DFT results

Calculations on tetragonal Rh3Zn2In (space group P4/mmm, No. 123) with hybrid DFT (HSE06) (remark: without LO-TO splitting) yield a top zone-centre optical mode of 219 cm⁻¹.

Calculations on orthorhombic Ba2CdSb2 (space group Cmc2_1, No. 36) with WC yield a heat of formation of -0.94 eV atom⁻¹.

With RPA@r2SCAN, we obtain for orthorhombic H5NCl2 (space group Imm2, No. 44) (remark: doubtful: it includes the strain energy of another functional's geometry) a heat of formation of -0.57 eV atom⁻¹.

Calculations on Fe2Ir2Pd3 (space group R3m) with DFT (PBEsol) yield a mass density of 14.26 g cm⁻³, a nearest-neighbor distance averaged over all atoms of 2.587 Å, a cell length a of 2.688 Å, a lattice parameter c of 45.52 Å and a mean bond length between the Ir site and its 12 nearest neighbours of 2.678 Å.

With rMS-RPBEl, we obtain for orthorhombic Zr2Ag2Tl3Sn (space group Fmmm, No. 69) a density of electronic states g(E) within roughly 0.2 eV on either side of the Fermi level of 0.410 states/eV per atom.

Calculations on WRh3 (space group I4/mmm) with hybrid DFT (HSE06) (remark: without LO-TO splitting) yield a top zone-centre optical mode of 245 cm⁻¹.

Calculations on MnAu5 (space group Pmmn) (+2.4% biaxial strain in the (100) plane) with DFT (PBEsol) yield a V/N of 16.7 Å^3/atom.

Calculations on rhombohedral HfTi3CrC5 (space group R3m, No. 160) (biaxially strained by -2.25% in the (0001) plane) with DFT (PBEsol) yield a density of electronic states g(E) within roughly 0.2 eV on either side of the Fermi level of 0.268 states/eV per atom, an energy difference ΔE with respect to the unstrained lattice of 18.31 meV/atom and an average in-plane stress (σ_xx + σ_yy)/2 (tensile > 0) of -13.25 GPa.

Calculations on Co2AlGe (space group Fm-3m) with DFT (r2SCAN) yield a cell length a of 5.684 Å, a mass density of 7.866 g cm⁻³ and a nearest-neighbor distance averaged over all atoms of 2.461 Å.

Calculations on cubic Sc6Al2O (space group Fm-3m, No. 225) with DFT (r2SCAN) yield a lowest zone-centre optic mode frequency (negative when imaginary) of 102.0 cm⁻¹.

With hybrid DFT (HSE06), we obtain for rhombohedral B3Al5As3Sb5 (space group R3m, No. 160) (remark: doubtful: it includes the strain energy of another functional's geometry) a heat of formation of 0.02 eV atom⁻¹.

With DFT (r2SCAN), we obtain for monoclinic CuSn2As3 (space group Cc, No. 9) a cell length a of 7.213 Å, a b-axis lattice constant of 12.49 Å, a lattice parameter c of 7.233 Å, a mass density of 5.690 g cm⁻³, a nearest-neighbor distance averaged over all atoms of 2.458 Å and a β angle of the conventional unit cell of 109.7 °.